Formula, Space group, System, Functional, Remark, Energy of substitution [eV]
TaIrSi, "Pnma, no. 62", "Mo_Ta defect, substituted fraction x = 1/8", DFT (LDA), doubtful: it includes the strain energy of another functional's geometry, 0.9
ordered Sn0.8Ge0.2Se2, "P-3m1, no. 164", "In_Sn defect (site 2 of 2), substituted fraction x = 1/12", DFT (LDA), doubtful: it includes the strain energy of another functional's geometry, 0.5
Ni5GaAs, P4/mmm, "Si substituting for As, 1 in 4", PET-OMat-S (machine-learned potential), -, -0.5
PtCu3, Pm-3m, "Ti substituting for Pt, 1 in 8", DFT-r2SCAN, -, 0.6
β-Li3TaO4, "C2/c, no. 15", "Ru_Ta defect, substituted fraction x = 1/4", DFT (LDA), doubtful: it includes the strain energy of another functional's geometry, 7.6
2H-NbS2, P63/mmc, "F substituting for S, 1 in 16", PET-MAD-S 1.6 (machine-learned potential), doubtful: it includes the strain energy of another functional's geometry, -2.4
Mn, "I-43m, no. 217", "Ga_Mn defect (site 4 of 4), substituted fraction x = 1/29", r2SCAN+rVV10, doubtful: it includes the strain energy of another functional's geometry, 1.5
SnSi5C4Ge2, Pmm2, "N substituting for C (site 1 of 4), 1 in 16", DFT-r2SCAN, -, 0.2
TaIr2Cu, "P4/mmm, no. 123", "Mo_Ta defect, substituted fraction x = 1/8", PET-MAD-S 1.6 (machine-learned potential), -, 1.9
Zr5P2Se4, C2/m, "Pb substituting for Zr (site 1 of 3), 1 in 15", PET-OMAD-S (machine-learned potential), doubtful: it includes the strain energy of another functional's geometry, 3.1
MnTiVSe4, P1, "Ru substituting for Ti, 1 in 4", PET-OMat-S (machine-learned potential), -, 2.3
YB6, Pm-3m, "K substituting for Y, 1 in 4", N12, doubtful, 1.5
Mg3Nb6O11, "P-3m1, no. 164", "Er_Mg defect (4-fold site), substituted fraction x = 1/6", DFT-PBEsol, doubtful, -0.7
Sr2HfAlO6, "Fm-3m, no. 225", "Ca_Sr defect, substituted fraction x = 1/8", PET-OMat-S (machine-learned potential), -, 0.3
In2S3, R-3c, "As substituting for S, 1 in 18", SCAN+rVV10, doubtful: it includes the strain energy of another functional's geometry, 2.4
Y3Ag3Al8, "C2/m, no. 12", "Ge_Al defect (5-fold site), substituted fraction x = 1/16", BEEF-vdW, doubtful: it includes the strain energy of another functional's geometry, 0.2